clean RuO$_{2}$(110) surface, ordered monolayer of the alcohol C8H18O (R-OH → RO* + H*, R = octyl, H* on a surface anion), packing density 2.55 molecules/nm², 1 per supercell
functional: BEEF-vdW on rev-vdW-DF2 geometries
remark: this kind of calculation missed its lab check; r2SCAN+rVV10's magnetism here may be an artefact; such changes were mostly too negative; without spin, though the layer may be magnetic
work function shift ΔΦ on coating: -0.83 eV

adsorbate-free rutile-type TiO$_{2}$(110), ordered monolayer of the amine C6H7N (R-NH2 → RNH2*, R = phenyl), packing density 2.61 molecules/nm², 1 per supercell
functional: BEEF-vdW on rev-vdW-DF2 geometries
remark: this kind of calculation missed its lab check; sensitive to the slab's thickness; such changes were mostly too negative
ΔWF upon coating (vacuum-level offset, band bending not included): -1.41 eV

Al(111) (clean surface), ordered monolayer of the carboxylic acid C9H18O2 (R-COOH → RCOO* + ½ H2, R = octyl), packing density 4.84 molecules/nm², 1 per supercell
functional: optB88-vdW on rev-vdW-DF2 geometries
remark: this kind of calculation missed its lab check; such changes were mostly too negative; noisy by about 0.05 eV; a thicker slab binds a little more weakly
work function shift ΔΦ on coating: -1.86 eV

clean RuAl(110) surface, ordered monolayer of the thiol C6H5F9S (R-SH → RS* + ½ H2, R = 1H,1H,2H,2H-perfluorohexyl), packing density 3.19 molecules/nm², 2 per supercell
functional: optB88-vdW on rev-vdW-DF2 geometries
remark: this kind of calculation missed its lab check; r2SCAN+rVV10's magnetism here may be an artefact; such changes were mostly too negative; noisy by about 0.05 eV
work function shift ΔΦ on coating: 0.28 eV